Calculated properties

Within PBEsol, PrFeNi4 [No. 187] is found to have an electronic DOS in a window of about ±0.2 eV centered on the Fermi energy of 2.479 states/eV per atom, a spin polarization ratio near the Fermi energy of 40.26 % and a highest spin magnetic moment among all atomic sites of 2.121 Bohr magnetons.
Within r²SCAN, ordered W0.25Mo0.75N [No. 12] ([100], [010] shear strain component = +6.75%) is found to have an electronic DOS in a window of about ±0.2 eV centered on the Fermi energy of 0.431 states/eV per atom, a strain energy per atom of 38.41 meV atom⁻¹ and a σ_shear of 17.91 GPa.
Within r²SCAN, TiSeN2S [No. 119] (same cell size and shape as HfSeN2S) is found to have an electronic DOS in a window of about ±0.2 eV centered on the Fermi energy of 0.689 states/eV per atom.
Cu2SSe [P4mm] (on the lattice of Fe2SSe) was studied in r²SCAN, where its electronic DOS in a window of about ±0.2 eV centered on the Fermi energy equals 0.685 states/eV per atom and its mean Fermi velocity ⟨vF⟩ equals 4.258 10⁵ m/s.
CoCu2 [C2/m] was studied in PBEsol, where its electronic DOS in a window of about ±0.2 eV centered on the Fermi energy equals 0.982 states/eV per atom, its spin polarization ratio near the Fermi energy equals -67.08 % and its highest spin magnetic moment among all atomic sites equals 1.645 Bohr magnetons.
PbSi3C2Ge2 [No. 35] (pressure: 5 GPa) was studied in PBEsol, where its electronic DOS in a window of about ±0.2 eV centered on the Fermi energy equals 0.259 states/eV per atom.
Within PBE, hexagonal molybdenum monophosphide (+3.6% equibiaxial strain in (0001)) is found to have an electronic DOS in a window of about ±0.2 eV centered on the Fermi energy of 0.529 states/eV per atom, a mean Fermi velocity ⟨vF⟩ of 4.914 10⁵ m/s, a strain energy per atom of 40.24 meV atom⁻¹ and a mean in-plane stress (negative in compression) of 11.63 GPa.
Within PBEsol, Ni2Ga3 [No. 164] is found to have an electronic DOS in a window of about ±0.2 eV centered on the Fermi energy of 0.290 states/eV per atom, a directionally averaged bare plasma frequency of 5.491 eV, a Drude ħω_p (ab-plane component) of 5.896 eV, an ωp ∥ c of 4.576 eV, an orientation-averaged ρλ product of 12.85 10⁻¹⁶ Ω m² and a basal-plane ρλ of 11.31 10⁻¹⁶ Ω m².
Within AM05, CoCuGeSi [Pmc21] (+1.2% uniaxial strain along [010]) is found to have an electronic DOS in a window of about ±0.2 eV centered on the Fermi energy of 0.320 states/eV per atom, a strain energy per atom of 0.708 meV atom⁻¹ and an applied uniaxial stress (σ > 0 for tension) of 1.577 GPa.
Within rev-vdW-DF2, NbVN2 [No. 51] (+0.5% equibiaxial strain in (010)) is found to have an electronic DOS in a window of about ±0.2 eV centered on the Fermi energy of 0.308 states/eV per atom.
Co2Rh [No. 140] was studied in PBEsol, where its electronic DOS in a window of about ±0.2 eV centered on the Fermi energy equals 1.241 states/eV per atom, its spin polarization ratio near the Fermi energy equals -36.18 % and its highest spin magnetic moment among all atomic sites equals 1.761 Bohr magnetons.
HFeS2 [Cmcm] (at 3 GPa) was studied in LDA (remark: doubtful), where its electronic DOS in a window of about ±0.2 eV centered on the Fermi energy equals 0.730 states/eV per atom.
MgCdCu2O4 [No. 99] was studied in PBEsol, where its electronic DOS in a window of about ±0.2 eV centered on the Fermi energy equals 0.272 states/eV per atom.
Within r2SCAN+rVV10, Cd2InP [Cmcm] is found to have an electronic DOS in a window of about ±0.2 eV centered on the Fermi energy of 0.222 states/eV per atom.
La2Ni2In [No. 127] ([100], [001] shear strain component = +1.12%) was studied in PBE, where its electronic DOS in a window of about ±0.2 eV centered on the Fermi energy equals 0.744 states/eV per atom, its strain energy per atom equals 0.287 meV atom⁻¹ and its σ_shear equals 0.365 GPa.
Pt3NiGe2Si2 [No. 6] (-3% equibiaxial strain in (001)) was studied in PBE, where its electronic DOS in a window of about ±0.2 eV centered on the Fermi energy equals 0.320 states/eV per atom, its strain energy per atom equals 22.00 meV atom⁻¹ and its mean in-plane stress (negative in compression) equals -7.608 GPa.